C22H24CuN4O4 (space group P-1)
functional: r2SCAN+rVV10 shifted to the HSE06 gap
direct-transition absorption onset at α = 1 × 10⁴ cm⁻¹: 4.32 eV
calculated absorption onset energy minus bandgap: 0.41 eV
direct-transition absorption onset at α = 10 × 10⁴ cm⁻¹: 5.22 eV
absorption coefficient at 589 nm from direct transitions: 0.00 per μm
theoretical maximum power conversion efficiency of a 0.5 μm thick solar cell from direct absorption: 0.0 %

LuMnF5 (space group C2/c)
functional: r2SCAN+U
magnetic moment: 0.00 Bohr magnetons per atom

YPS4 (space group C2/m)
functional: r2SCAN+rVV10
yttrium electric field gradient (Vzz): -5.17 ×10²¹ V/m²
(Vxx − Vyy)/Vzz at the Y site: 0.80
phosphorus electric field gradient (Vzz): 2.66 ×10²¹ V/m²
(Vxx − Vyy)/Vzz at the P site: 0.80

K2CoBr2Cl4 (space group C2/m)
functional: r2SCAN+U+rVV10
CIE 1976 lightness: 34
CIELAB a*: 1
CIE b*: -21
CIELAB chroma C*: 21

CuIrAsO6 (space group C2/c)
functional: r2SCAN+U
As–O nearest-neighbor distance: 1.84 Å
Ir–O nearest-neighbor distance: 1.90 Å
Cu–O nearest-neighbor distance: 2.01 Å

LaMg5Sn2 (space group Immm)
functional: r2SCAN meta-GGA
imaginary part of the interband dielectric function at 3 eV: 15
imaginary part of the interband dielectric function at 5 eV: 3.3

Li4Dy3YS8 (space group R-3m)
functional: r2SCAN shifted to the HSE06 gap
refractive index n (λ → ∞): 2.33
optical dielectric constant: 5.41
refractive index at 589 nm: 2.44
optical anisotropy Δn in the long-wavelength limit: 0.094
589 nm birefringence: 0.115
Abbe number Vd: 15

CsKTe (space group P4/nmm)
functional: r2SCAN+rVV10
cell volume per atom: 46.2 Å^3/atom

C26H30N8O6S2 (space group P-1)
functional: r2SCAN+rVV10
me*: 19.00 m_e

Zr5GeSb2 (space group I4/mcm)
functional: r2SCAN meta-GGA
mean ε2 over 800–2500 nm (interband only, no Drude term): 36

Nb2O5 (space group P21/m)
functional: r2SCAN+rVV10
effective mass of holes at 23° to the bc-plane normal: 2.9 m_e
hole effective mass along the b axis: 3.3 m_e
m* of holes at 23° from the c-axis: 5.0 m_e

HfMoIr6 (space group P4/mmm)
functional: r2SCAN meta-GGA
plasma frequency ωp: 5.12 eV
√⟨v_F²⟩: 6.73 ×10⁵ m/s
λ × ρ0: 13.7 ×10⁻¹⁶ Ω m²
ħω_p,min: 5.11 eV
plasma frequency along the direction where it is highest: 5.14 eV
resistivity–mean free path product along the best axis: 13.6 ×10⁻¹⁶ Ω m²

Ba2MgZnBi4 (space group I-4m2)
functional: r2SCAN+rVV10
Mg NQCC (absolute value): 1.72 MHz
highest nuclear quadrupole resonance frequency of magnesium: 0.516 MHz
zinc electric field gradient (Vzz): 0.00 ×10²¹ V/m²

KTm2Cu3Se5 (space group Cmcm)
functional: r2SCAN meta-GGA
remark: 4f levels left out
calculated direct band gap: 1.51 eV

CaHf2Zr3N6 (space group C2/m)
functional: r2SCAN meta-GGA
ρλ product along the least favorable axis: 19.0 ×10⁻¹⁶ Ω m²

La2PtZn4Ga3 (space group P-4m2)
functional: r2SCAN meta-GGA
plasma frequency ωp: 4.30 eV
√⟨v_F²⟩: 4.96 ×10⁵ m/s
λ × ρ0: 15.5 ×10⁻¹⁶ Ω m²
ħω_p,min: 4.26 eV
plasma frequency along the direction where it is highest: 4.32 eV
resistivity–mean free path product along the best axis: 15.0 ×10⁻¹⁶ Ω m²

Ba2ZrWO6 (space group I4/mmm)
functional: r2SCAN+U shifted to the HSE06 gap
index of refraction at 589 nm for light polarized perpendicular to the c-axis: 2.55
refractive index n in the crystallographic c direction at λ = 589 nm: 2.71

Zn2InAs2 (space group P-3m1)
functional: r2SCAN meta-GGA
imaginary part of the interband dielectric function at 0.5 eV: 3.0
imaginary part of the interband dielectric function at 0.75 eV: 3.8
imaginary part of the interband dielectric function at 1 eV: 5.7
imaginary part of the interband dielectric function at 1.25 eV: 11
imaginary part of the interband dielectric function at 1.5 eV: 17
imaginary part of the interband dielectric function at 2 eV: 21

Ni5Cu (space group Cmmm)
functional: r2SCAN meta-GGA
bare Drude plasma energy: 6.19 eV
smallest principal value of unscreened ħω_p: 6.10 eV
first (lowest) plasmon energy: 4.97 eV
transparency bandwidth above the plasmon resonance: 0.00 eV
LSPR quality factor −ε′/ε″ (λ = 633 nm): 0.73
αs (opaque sample): 27 %

ordered La2AgGa0.5Al0.5 (space group R-3m)
functional: r2SCAN meta-GGA
volume magnetization μ0M: 0.028 T
P(EF): 21 %

Cs2KRuF6 (space group Fm-3m)
functional: HSE06 hybrid DFT
calculated direct band gap: 2.66 eV

C13H14N2O3S (space group P-1)
functional: r2SCAN+rVV10
electron DOS effective mass: 4.1 m_e
electron effective density of states (Nc) at 300 K: 2.1e+20 per cm³
energy of the next conduction band above the lowest one: 0.26 eV
hole mass: 5.4 m_e
mdh*: 7.5 m_e
Nv at 300 K: 5.2e+20 per cm³

LaPd5 (space group P6/mmm)
functional: r2SCAN meta-GGA
5d orbital population per La atom (occupied states): 1.8
centre of gravity of the occupied La 5d states with respect to the Fermi energy: -2.69 eV
4f orbital population per La atom (occupied states): 0.2
centre of gravity of the occupied La 4f states with respect to the Fermi energy: -2.06 eV
4d orbital population per Pd atom (occupied states): 9.3
centre of gravity of the occupied Pd 4d states with respect to the Fermi energy: -2.63 eV

PbCo(SeO4)2 (space group C2/m)
functional: r2SCAN+U
energy separation to the next valence band of the same spin: 0.09 eV